r²SCAN+rVV10//rev-vdW-DF2 predicts that the reaction between adsorbed SiH<sub>4</sub> and adsorbed F giving adsorbed SiH<sub>3</sub> and adsorbed HF on Si-terminated C49-TiSi<sub>2</sub>(021) (indexed with a < c < b) (remark: not checked against measurements) has a reaction energy at infinite separation of the adsorbed species of 0.38 eV.
ωB97M-V//r²SCAN+rVV10 predicts that the reaction O-H* + WCl5 → O-WCl4* + HCl on amorphous HfO<sub>2</sub> surface bearing 6.7 OH groups per nm² (1.19 nm² of surface per supercell) (remark: not checked against measurements; one patch of a glass that a learned potential made; other bonds change too) has a reaction energy with the products still adsorbed, referenced to the separated reactants of -2.31 eV, a ΔE<sub>rxn</sub> (separated reactants → separated products) of -1.82 eV and an energy of desorption of the volatile product of 0.49 eV.
rev-vdW-DF2 predicts that the reaction CHNH* → HCN* + H* on Ru(0001) (remark: not checked against measurements) has a reaction energy at infinite separation of the adsorbed species of -0.05 eV.
ωB97M-V//r²SCAN+rVV10 gives the ligand transfer F* + Zn(CH3)2 → CH3* + ZnF(CH3), which hands CH3 to a top Al atom (originally bonded to 3 O and 3 F) on fluorinated (0001)-oriented alpha-phase Al<sub>2</sub>O<sub>3</sub>, fluorine areal density 15.3×10¹⁴ cm⁻² (periodic surface cell, 1.37 nm² in area) (remark: not checked against measurements; a surface atom is also pulled from its site) a reaction energy from the separated reactants to the adsorbed products, before desorption of 1.06 eV.
optB88-vdW//rev-vdW-DF2 predicts that SiH<sub>2</sub>F<sub>2</sub>_ad → SiH<sub>2</sub>F_ad + F_ad on RhSi(011) (MnP-type, Si-terminated, axes b < a < c) (remark: not checked against measurements) has a reaction energy at infinite separation of the adsorbed species of -0.89 eV.
optB88-vdW//r²SCAN+rVV10 predicts that the reaction ZnEt2 → ZnEt* + Et* (ZnEt2 = diethylzinc) at a full inhibitor layer of aniline (bound by aniline → C6H6N* + ½ H2; 2.6 per nm²), less one molecule per cell, on Mo(110) (clean surface) (1.54 nm² of surface per supercell) (remark: not checked against measurements) has a reaction energy with the products still adsorbed, referenced to the separated reactants of -2.02 eV.
r²SCAN+rVV10//rev-vdW-DF2 predicts that the Ni–I bond cleavage NiI* → Ni* + I* on the Ni/Si-terminated (111) face of NiSi (remark: this method puts whole depositions too far uphill) has a reaction energy at infinite separation of the adsorbed species of 0.12 eV.
optB88-vdW//rev-vdW-DF2 gives the reaction AlHCl* → AlH* + Cl* on Al-terminated Al3Ti(110) (remark: this method puts whole depositions too far uphill) a reaction energy at infinite separation of the adsorbed species of 0.30 eV.
rev-vdW-DF2 predicts that the reaction Rh(hfac)* → Rh* + hfac* on Rh(211) (hfac: hexafluoroacetylacetonate) (remark: this method puts whole depositions too far uphill) has a reaction energy at infinite separation of the adsorbed species of 0.01 eV.
RPBE//r²SCAN+rVV10 predicts that the reaction BH3(g) → BH2* + H* (dissociative adsorption; BH2 goes to the As atom and H to the Si atom) at the two atoms of one dimer (bare Si and bare As) on clean silicon (001) surface with a 2×1 reconstruction (slab model with a 2.36 nm² lateral cell) (remark: not checked against measurements) has an E(product, best site found) − E(separated reactants) of -0.68 eV.
optB88-vdW//rev-vdW-DF2 predicts that splitting of chemisorbed AlH(CH<sub>3</sub>)Cl into adsorbed AlH(CH<sub>3</sub>) and a chlorine adatom on Al-terminated Al<sub>3</sub>Ta(110) (remark: this method puts whole depositions too far uphill) has a reaction energy at infinite separation of the adsorbed species of 0.47 eV.
rev-vdW-DF2 gives the elementary step MoOCl<sub>4</sub>* + H* → MoOCl<sub>3</sub>* + HCl* on hexagonal MoSi<sub>2</sub>(10-11) with Si termination (remark: this method puts whole depositions too far uphill) a reaction energy at infinite separation of the adsorbed species of 0.67 eV.
optB88-vdW//rev-vdW-DF2 predicts that TiF<sub>2</sub>* + H* → TiF* + HF* on γ-TiAl(110) (Al termination) (remark: this method puts whole depositions too far uphill) has a reaction energy at infinite separation of the adsorbed species of 2.70 eV.
rev-vdW-DF2//r²SCAN+rVV10 gives the reaction GeCl2(g) → GeCl2* (addition to dangling bonds; the Ge atom bridges the two sites) at two neighbouring rebonded atoms at a step's foot (bare Si and bare Si) on clean 2×1-reconstructed Si(001) surface containing rebonded SB steps (slab model with a 4.73 nm² lateral cell) (remark: not checked against measurements; a structure isn't fully relaxed; its electronic state is in doubt; the steps were kept buckled, though a level form with spins is lower in some methods) an E<sub>rxn</sub> (product vs. separated reactants) of -1.99 eV.
HSE06-D3(BJ)//r²SCAN+rVV10 gives the reaction O-Hf(NEt2)3* → O-HfH(NEt2)2* + EtN=CHMe (β-hydride elimination; following O-H* + Hf(NEt2)4 → O-Hf(NEt2)3* + HNEt2; the grafted Hf is bonded to one O and one OH of the surface) on α-cristobalite SiO2(101) with 4.9 single silanols per nm² (1.63 nm² cell) (remark: not checked against measurements) a ΔE<sub>rxn</sub> (separated products, best site found) of 2.13 eV.
r²SCAN+rVV10 predicts that the etch step HCl(g) → Cl (held as an anion, near the surface but with no covalent bond to it) + H (on 1 O) (HCl splitting its H-Cl bond, starting over Ga and O) on amorphous InGaZnO4 with 6.9 OH per nm² (1.16 nm² cell) (remark: not checked against measurements; one patch of a glass that a learned potential made; the surface is metastable, as it has a lower form) has a product energy with respect to the separated reactants of -1.09 eV.
optB88-vdW//rev-vdW-DF2 gives NH<sub>3</sub>* + O* → NH<sub>2</sub>* + OH* on IrAl(110) (Al/Ir termination) (remark: not checked against measurements) a reaction energy at infinite separation of the adsorbed species of 0.21 eV.
RPBE//rev-vdW-DF2 predicts that the elementary step SiH<sub>3</sub>CH<sub>3</sub>* → CH<sub>3</sub>* + SiH<sub>3</sub>* over silicon-terminated ZrSi<sub>2</sub>(021) indexed with c < a < b (remark: not checked against measurements) has a reaction energy at infinite separation of the adsorbed species of -1.02 eV.
RPBE//rev-vdW-DF2 gives splitting of chemisorbed SiH<sub>2</sub>Br<sub>2</sub> into adsorbed SiHBr<sub>2</sub> and a hydrogen adatom on Si-terminated Mo<sub>3</sub>Si(110) (remark: not checked against measurements) a reaction energy at infinite separation of the adsorbed species of 0.37 eV.
r²SCAN+rVV10//rev-vdW-DF2 predicts that the dissociation of adsorbed CH<sub>2</sub>CH<sub>2</sub>OH into adsorbed CHCH<sub>2</sub>OH and H on Ir(111) (remark: not checked against measurements) has a reaction energy at infinite separation of the adsorbed species of -0.18 eV.
optB88-vdW//rev-vdW-DF2 predicts that the elementary step Mo(NH<sub>2</sub>)Cl<sub>4</sub>* → Mo(NH<sub>2</sub>)Cl<sub>3</sub>* + Cl* on β-Mo<sub>2</sub>N(001) (Mo/N termination) (remark: this method puts whole depositions too far uphill) has a reaction energy at infinite separation of the adsorbed species of -0.70 eV.
r²SCAN+rVV10//rev-vdW-DF2 predicts that SiH<sub>2</sub>N(CH<sub>3</sub>)<sub>2</sub>* → N(CH<sub>3</sub>)<sub>2</sub>* + SiH<sub>2</sub>* on Si-terminated Mo<sub>5</sub>Si<sub>3</sub>(110) (remark: not checked against measurements) has a reaction energy at infinite separation of the adsorbed species of -0.14 eV.
r²SCAN+rVV10//rev-vdW-DF2 gives the reaction Al(CH3CH(CH2)CH3)3* → Al(CH3CH(CH2)CH3)2* + CH3CH(CH2)CH3* on Al/Ni-terminated NiAl(110) (remark: this method puts whole depositions too far uphill) a reaction energy at infinite separation of the adsorbed species of -0.39 eV.
RPBE//rev-vdW-DF2 predicts that Ti(NH<sub>2</sub>)Br<sub>4</sub>* → TiBr<sub>4</sub>* + NH<sub>2</sub>* on N/Ti-terminated TiN(100) (remark: this method puts whole depositions too far uphill) has a reaction energy at infinite separation of the adsorbed species of -0.02 eV.